DFT results

Within PBEsol, tetragonal NbP(110) (space group I4_1md) (5.9 Å film) is found to have a surface energy of 2.49 J/m2. Within LDA, the (11-20) surface of FePd (space group R-3m) (8.1 Å film) (remark: doubtful: it includes the strain energy of another functional's geometry) is found to have a surface energy of 2.35 J/m2. monoclinic ordered Mg0.25Zn0.75O(010) (space group Cm) (6.6 Å film) was studied in SevenNet-0 (machine-learned potential), where its surface energy equals 1.00 J/m2. Within LDA, trigonal CdHgSSe(11-20) (space group P3m1) (8.5 Å film) (remark: doubtful: it includes the strain energy of another functional's geometry) is found to have a surface energy of 0.38 J/m2. The (100) surface of GeSiO4 (space group Pmn21) (4.2 Å film) was studied in PBEsol, where its surface energy equals 2.32 J/m2. trigonal AuCu3Sn4(10-10) (space group P-3m1) (10.8 Å film) was studied in PBEsol, where its surface energy equals 0.89 J/m2. Within PBEsol, tetragonal Sc2GaAlN4(110) (space group P4/mmm) (4.3 Å film) is found to have a surface energy of 1.13 J/m2. The (0001) surface of A-type Y2O3 (space group P-3m1) (11.6 Å film) was studied in MS2 (remark: doubtful: it includes the strain energy of another functional's geometry), where its surface energy equals 0.87 J/m2. Experiment gives Y2O3 (cubic, Ia-3) a mean surface energy of 1.66 J/m² (surface enthalpy). Within MACE-MPA-0+D3(BJ) (machine-learned potential), θ-Al2O3(001) (21.9 Å film) is found to have a surface energy of 1.75 J/m2. In experiments on Al2O3 (phase not stated), the mean surface energy is 0.905 J/m² (face). hexagonal TaP(11-20) (space group P-6m2) (9.9 Å film) was studied in WC (remark: doubtful: it includes the strain energy of another functional's geometry), where its surface energy equals 2.89 J/m2. hexagonal H4NF(10-10) (space group P6_3mc) (7.5 Å film) was studied in r2SCAN+D3(BJ), where its surface energy equals 0.23 J/m2. Within PET-MAD-S 1.6 (machine-learned potential), tetragonal Cu3Si(100) (space group I4/mmm) (3.6 Å film) is found to have a surface energy of 1.47 J/m2. Within MACE-MPA-0 (machine-learned potential), rhombohedral KLuF4(11-20) (space group R-3m) (5.8 Å film) is found to have a surface energy of 0.33 J/m2. tetragonal SrPd2Ge2(100) (space group I4/mmm) (8.7 Å film) was studied in PET-OMAD-S (machine-learned potential), where its surface energy equals 0.91 J/m2. Within LDA, orthorhombic AgInS2(110) (space group Pna2_1) (10.6 Å film) (remark: doubtful: it includes the strain energy of another functional's geometry) is found to have a surface energy of 0.60 J/m2. The (110) surface of zinc-blende AlAs (space group F-43m) (10.1 Å film) was studied in SCAN (remark: doubtful: it includes the strain energy of another functional's geometry), where its surface energy equals 0.88 J/m2. The (10-11) surface of mitrofanovite Pt3Te4 (space group R-3m) (6.9 Å film) was studied in PBE, where its surface energy equals 0.58 J/m2. Within PBE+D3, orthorhombic Ga2AlAs3(010) (space group Imm2) (12.2 Å film) (remark: doubtful: it includes the strain energy of another functional's geometry) is found to have a surface energy of 0.73 J/m2. pyrite-type CuS2(001) (5.7 Å film) was studied in PBEsol, where its surface energy equals 0.34 J/m2. orthorhombic CoPt2Cu(110) (space group Pmmm) (6.5 Å film) was studied in EAM (force field), where its surface energy equals 2.40 J/m2. monoclinic Pb6SeS5(010) (space group C2/m) (6.4 Å film) was studied in PBE, where its surface energy equals 0.56 J/m2. monoclinic ordered HfGe0.5Si1.5(100) (space group C2) (8.8 Å film) was studied in PBEsol, where its surface energy equals 1.89 J/m2. Within PBE, hcp Zr(10-11) (9.9 Å film) is found to have a surface energy of 1.58 J/m2. In the lab, Zr (α (hcp), P63/mmc) shows a mean surface energy of 1.9 J/m². Within PBEsol, orthorhombic Nb2O5(010) (space group Pmmn) (12.9 Å film) is found to have a surface energy of 0.72 J/m2.